First-principles data

With DFT (PBEsol), we obtain for tetragonal UNiP<sub>2</sub> in P4/nmm an electronic DOS in a window of about ±0.2 eV centered on the Fermi energy of 1.297 states/eV per atom, a spin polarisation of the electronic states near the Fermi level of 63.53 %, a G<sub>H</sub> of 72.30 GPa, a polycrystalline Young's modulus (Hill) of 188.1 GPa, an elastic tensor component C<sub>11</sub> of 262.5 GPa and an elastic tensor component C<sub>12</sub> of 103.5 GPa.
Calculations on BaYPdNiO5 in P4mm (at 2.5 GPa) with DFT-LDA yield an electronic DOS in a window of about ±0.2 eV centered on the Fermi energy of 0.281 states/eV per atom.
Calculations on rhombohedral Hf<sub>2</sub>Ga<sub>2</sub>C in R-3m with DFT-LDA yield an electronic DOS in a window of about ±0.2 eV centered on the Fermi energy of 0.444 states/eV per atom.
With DFT (PBEsol), we obtain for hexagonal Os<sub>6</sub>BSi<sub>2</sub> in P-62m (cell parameters taken from Fe<sub>6</sub>BSi<sub>2</sub>) an electronic DOS in a window of about ±0.2 eV centered on the Fermi energy of 0.556 states/eV per atom, an elastic tensor component C<sub>11</sub> of 901.8 GPa, an elastic tensor component C<sub>12</sub> of 789.1 GPa, an elastic tensor component C<sub>13</sub> of 777.0 GPa, an elastic tensor component C<sub>33</sub> of 514.7 GPa and an elastic tensor component C<sub>44</sub> of 382.4 GPa.
Calculations on orthorhombic UBC in Cmcm (under biaxial strain of +2.4% in the (001) plane, other dimensions fixed) with DFT (r2SCAN) yield an electronic DOS in a window of about ±0.2 eV centered on the Fermi energy of 1.260 states/eV per atom, a strain-induced change in total energy of 23.46 meV per atom and a direction-averaged in-plane stress σ<sub>ip</sub> (positive for tension) of 12.29 GPa.
Calculations on tetragonal LuRu<sub>2</sub>GeSi in I4mm (cell parameters taken from LaRu<sub>2</sub>GeSi) with MVS yield an electronic DOS in a window of about ±0.2 eV centered on the Fermi energy of 0.515 states/eV per atom.
Calculations on cubic Fe<sub>4</sub>Ti<sub>3</sub>Si in Im-3m (at 10 GPa) with hybrid DFT (HSE06) yield an electronic DOS in a window of about ±0.2 eV centered on the Fermi energy of 0.062 states/eV per atom.
With TPSS, we obtain for tetragonal Sc<sub>4</sub>IrCo in P4/mmm (remark: doubtful) an electronic DOS in a window of about ±0.2 eV centered on the Fermi energy of 0.773 states/eV per atom.
Calculations on Ti4AuAsN2 in P-6m2 with vdW-DF-cx yield an electronic DOS in a window of about ±0.2 eV centered on the Fermi energy of 0.467 states/eV per atom.
With DFT (PBEsol), we obtain for monoclinic NbWMo in C2/m (at 8 GPa) (remark: doubtful: the average over energy may be far from the value at the Fermi level itself, and can even change the other way) an electronic DOS in a window of about ±0.2 eV centered on the Fermi energy of 0.473 states/eV per atom.
Calculations on rhombohedral DyInCu<sub>3</sub>Au in R3m with LDA+U (remark: doubtful) yield an electronic DOS in a window of about ±0.2 eV centered on the Fermi energy of 0.102 states/eV per atom.
Calculations on cubic MoPtAgAl in F-43m with LDA (VWN) yield an electronic DOS in a window of about ±0.2 eV centered on the Fermi energy of 1.227 states/eV per atom, an average Fermi velocity of 2.056 10⁵ m/s, a spin polarisation of the electronic states near the Fermi level of 17.66 % and a highest spin magnetic moment among all atomic sites of 0.580 μ_B.
With AM05, we obtain for orthorhombic MgCd<sub>3</sub>O<sub>4</sub> in Pmmm (+1.5% (001) biaxial strain) an electronic DOS in a window of about ±0.2 eV centered on the Fermi energy of 0.090 states/eV per atom, a strain-induced change in total energy of 4.202 meV per atom and a direction-averaged in-plane stress σ<sub>ip</sub> (positive for tension) of 3.569 GPa.
With r2SCAN+SOC, we obtain for tetragonal Rh<sub>4</sub>Zn<sub>3</sub>Sn in I4/mmm an electronic DOS in a window of about ±0.2 eV centered on the Fermi energy of 0.302 states/eV per atom.
Calculations on tetragonal CrB (at 10 GPa) with LAK yield an electronic DOS in a window of about ±0.2 eV centered on the Fermi energy of 0.462 states/eV per atom.
Calculations on tetragonal SrWPO<sub>2</sub> in P4/mmm (at 4 GPa) with hybrid DFT (HSE06) yield an electronic DOS in a window of about ±0.2 eV centered on the Fermi energy of 0.175 states/eV per atom.
Calculations on TaNbW6 in P4/mmm (+3% biaxial strain in the (001) plane) with DFT (PBEsol) (remark: doubtful: the k-mesh, or the interpolation on it, may be too coarse) yield an electronic DOS in a window of about ±0.2 eV centered on the Fermi energy of 0.387 states/eV per atom.
With rSCAN, we obtain for MgSnBi₂ in P4/mmm, tetragonal an electronic DOS in a window of about ±0.2 eV centered on the Fermi energy of 0.475 states/eV per atom and an average Fermi velocity of 8.894 10⁵ m/s.
With SOGGA, we obtain for tetragonal Co<sub>4</sub>RuSi<sub>5</sub> in P4/m an electronic DOS in a window of about ±0.2 eV centered on the Fermi energy of 0.643 states/eV per atom.
Calculations on trigonal Ta<sub>3</sub>MoW<sub>2</sub>C<sub>3</sub> in P3m1 with DFT-LDA yield an electronic DOS in a window of about ±0.2 eV centered on the Fermi energy of 0.333 states/eV per atom.
With TPSS, we obtain for orthorhombic CoPtNiSi₃ in Pmm2 (ε_biax = +1% in the (100) plane) an electronic DOS in a window of about ±0.2 eV centered on the Fermi energy of 0.543 states/eV per atom.
With DFT (PBEsol), we obtain for orthorhombic ScTaC<sub>2</sub> in Pmmn (-3% uniaxial strain parallel to [100]) an electronic DOS in a window of about ±0.2 eV centered on the Fermi energy of 0.153 states/eV per atom, a strain-induced change in total energy of 14.96 meV per atom and a uniaxial stress (tension positive) of -13.88 GPa.
Calculations on orthorhombic In<sub>3</sub>GaSn<sub>4</sub> in Cmmm with AM05 (remark: doubtful: the k-mesh, or the interpolation on it, may be too coarse) yield an electronic DOS in a window of about ±0.2 eV centered on the Fermi energy of 0.486 states/eV per atom.
With DFT-LDA, we obtain for orthorhombic NbNiSi<sub>3</sub> in Cmmm an electronic DOS in a window of about ±0.2 eV centered on the Fermi energy of 0.494 states/eV per atom.
Calculations on hexagonal Mg<sub>3</sub>La<sub>3</sub>Pt<sub>2</sub>Pd in P-62m (under biaxial strain of +1% in the (0001) plane, other dimensions fixed) with MS1 yield an electronic DOS in a window of about ±0.2 eV centered on the Fermi energy of 0.723 states/eV per atom, a strain-induced change in total energy of 2.070 meV per atom and a direction-averaged in-plane stress σ<sub>ip</sub> (positive for tension) of 1.401 GPa.
With optB86b-vdW, we obtain for tetragonal MnAu<sub>3</sub> in I4/mmm (remark: not the ground state) an electronic DOS in a window of about ±0.2 eV centered on the Fermi energy of 0.510 states/eV per atom, a spin polarisation of the electronic states near the Fermi level of -43.77 % and a highest spin magnetic moment among all atomic sites of 3.974 μ_B.
With r2SCAN+rVV10, we obtain for rhombohedral Au<sub>2</sub>In<sub>2</sub>SnSb in R3m an electronic DOS in a window of about ±0.2 eV centered on the Fermi energy of 0.296 states/eV per atom.
With DFT (r2SCAN), we obtain for orthorhombic V<sub>2</sub>TaGe<sub>6</sub> in C222 (cell parameters taken from Hf<sub>2</sub>TaGe<sub>6</sub>) an electronic DOS in a window of about ±0.2 eV centered on the Fermi energy of 0.542 states/eV per atom.
Calculations on hexagonal PuGa<sub>2</sub> in P6/mmm with r2SCAN+SOC yield an electronic DOS in a window of about ±0.2 eV centered on the Fermi energy of 1.078 states/eV per atom, a highest spin magnetic moment among all atomic sites of 5.080 μ_B and a largest single-atom μ<sub>orb</sub> (magnitude) of 1.286 μ_B.
With DFT (PBEsol), we obtain for hexagonal MoN in P6<sub>3</sub>/mmc (-1% (11-20) biaxial strain) an electronic DOS in a window of about ±0.2 eV centered on the Fermi energy of 0.371 states/eV per atom, a strain-induced change in total energy of 4.974 meV per atom and a direction-averaged in-plane stress σ<sub>ip</sub> (positive for tension) of -8.254 GPa.
With DFT (r2SCAN), we obtain for orthorhombic AgSn<sub>4</sub> in Ccce (remark: doubtful) an electronic DOS in a window of about ±0.2 eV centered on the Fermi energy of 0.448 states/eV per atom.
Calculations on Au2Pb5 in R-3m (at 1.5 GPa) with DFT (r2SCAN) yield an electronic DOS in a window of about ±0.2 eV centered on the Fermi energy of 0.503 states/eV per atom.